Simulation summary

| formula | symmetry | method | remark | bulk elastic modulus [GPa] |
|---|---|---|---|---|
| La₁₀PN | P2/m, monoclinic | r²SCAN | - | 28 |
| Hg2GeSiAs4 | I-4 | SOGGA | - | 67 |
| BeCs₄As₂ | R3̄m, rhombohedral | GGA-PBEsol | - | 14 |
| RuP₄ | C222₁, orthorhombic | LDA+U | - | 170 |
| Pt₃BaGe₂ | P6/mmm, hexagonal | PET-OMat-S (machine-learned potential) | doubtful: it relaxed to a cell whose proportions differ from the given one's by over 8% | 107 |
| Cs₂TeBr₃Cl₃ | Cm, monoclinic | MACE-MPA-0 (machine-learned potential) | - | 9 |
| Al₃Rh | P4/nmm, tetragonal | PET-OMat-S (machine-learned potential) | - | 110 |
| WVTi | I4mm, tetragonal | GGA-PBEsol | - | 188 |
| SrPdPt3Ag | R3m | PET-OMAD-S (machine-learned potential) | - | 143 |
| InCuSb | P4/nmm, tetragonal | MACE-MPA-0 (machine-learned potential) | - | 55 |
| InLiS₂ | P3̄m1, trigonal | SevenNet-0 (machine-learned potential) | - | 41 |
| Al₃Rh₄W | P4/mmm, tetragonal | PET-OMat-S (machine-learned potential) | - | 216 |